## AlIn₄PAs₄ (space group Cm, #8), neutral V_In (site 3 of 4), 30-atom cell, from the pure elements
WC results
remark: doubtful: it includes the strain energy of another functional's geometry
formation energy: 4.07 eV

## WCs₄SeO₆ (space group P3, #143), neutral V_Cs (site 4 of 4), 36-atom cell, from the pure elements
PBE results
remark: doubtful: it includes the strain energy of another functional's geometry
formation energy: 2.27 eV

## Al2AsSb (space group R3m), neutral O interstitial, 28-atom cell, from the pure elements
PBEsol results
formation energy: -2.13 eV

## InGa3Se4 (space group P3m1), neutral Se vacancy (site 4 of 4), 32-atom cell, from the pure elements
LDA results
formation energy: 3.07 eV

## antimony selenobromide (space group Pnma, #62), neutral V_Sb, 24-atom cell, from the pure elements
PBE+D3(BJ) results
formation energy: 2.43 eV

## ordered GaP₀.₅As₀.₅ (space group R3m, #160), neutral Asᵢ, 32-atom cell, from the pure elements
PBEsol+D3(BJ) results
remark: doubtful: it includes the strain energy of another functional's geometry
formation energy: 3.82 eV

## B2 TiRu (space group Pm-3m), neutral Ti vacancy, 32-atom cell, Ru-rich
revTPSS results
remark: doubtful: it includes the strain energy of another functional's geometry
formation energy: 3.03 eV

## LiSbTe₂ (space group R-3m, #166), neutral Sb_Te, under -1% of biaxial strain in the (0001) plane (on the ordered crystal's own axes), 28-atom cell, from the pure elements
r²SCAN results
remark: doubtful: it includes the strain energy of another functional's geometry
formation energy: 0.99 eV

## Al₃BN₄ (space group P-42m, #111), neutral Hᵢ, under +2.4% of biaxial strain in the (001) plane, 32-atom cell, from the pure elements
r²SCAN results
remark: doubtful: it includes the strain energy of another functional's geometry
formation energy: 1.27 eV

## NbSiC₂ (space group R3m, #160), neutral V_C (next to 1 Nb and 3 Si), 28-atom cell, from the pure elements
PBEsol results
formation energy: 1.40 eV

## CrNb3S6 (space group P6322), neutral Cr vacancy, 40-atom cell, from the pure elements
r²SCAN results
remark: doubtful: it includes the strain energy of another functional's geometry
formation energy: 2.13 eV

## V₂Nb₂CN₃ (space group Imm2, #44), neutral Nb_V, 32-atom cell, from the pure elements
PBE results
remark: doubtful: it includes the strain energy of another functional's geometry
formation energy: 0.18 eV

## AlInPSb (space group P-4m2, #115), neutral In_Sb, 32-atom cell, from the pure elements
LDA results
remark: doubtful: it includes the strain energy of another functional's geometry
formation energy: 1.55 eV

## PtBaSb (space group P-6m2, #187), neutral Sbᵢ, 24-atom cell, from the pure elements
PBEsol results
formation energy: 1.40 eV

## alpha-molybdenum ditelluride, neutral Hᵢ, 24-atom cell, Te-rich
PBE results
remark: doubtful: it includes the strain energy of another functional's geometry
formation energy: 0.70 eV

## Mg2CdZnTe4 (space group Pm), neutral Te-on-Mg antisite (site 1 of 2), 32-atom cell, from the pure elements
PBE results
remark: doubtful: it includes the strain energy of another functional's geometry
formation energy: 3.20 eV